{"formula": "MoSbTi2", "sg": "P4/mmm", "xc": "optB88-vdW", "density of states N(E) averaged over approximately EF ± 0.2 eV [states/eV per atom]": 0.855, "average band velocity magnitude at EF [10⁵ m/s]": 2.991}
{"formula": "Ge2LaPtRh", "sg": "P4/nmm", "case": "(100) slab, 8.5 Å thin film", "xc": "DFT (r2SCAN)", "density of states N(E) averaged over approximately EF ± 0.2 eV [states/eV per atom]": 0.620}
{"formula": "CoNi2", "sg": "Immm", "case": "(001) slab, 14.7 Å thin film", "xc": "DFT-LDA", "density of states N(E) averaged over approximately EF ± 0.2 eV [states/eV per atom]": 1.111, "spin polarisation in the vicinity of the Fermi level [%]": -68.98, "largest single-site spin moment (m_max) [μB]": 1.650}
{"formula": "InPt4", "sg": "Imma", "xc": "hybrid DFT (HSE06)", "density of states N(E) averaged over approximately EF ± 0.2 eV [states/eV per atom]": 0.491}
{"formula": "BiLu2O2", "sg": "I4/mmm", "xc": "rMS-RPBEl", "density of states N(E) averaged over approximately EF ± 0.2 eV [states/eV per atom]": 0.105}
{"formula": "Al6Cu7", "sg": "R-3m", "case": "(10-11) slab, 4.1 Å thin film", "xc": "SOGGA", "density of states N(E) averaged over approximately EF ± 0.2 eV [states/eV per atom]": 0.466}
{"formula": "Cr2Mn", "case": "(0001) film, about 12 Å thick ({111} on the underlying cubic axes), with V for the outermost Cr", "xc": "HISS", "density of states N(E) averaged over approximately EF ± 0.2 eV [states/eV per atom]": 0.484}
{"formula": "CuRu2Ti3", "sg": "P4/mmm", "xc": "r2SCAN+SOC", "density of states N(E) averaged over approximately EF ± 0.2 eV [states/eV per atom]": 0.679}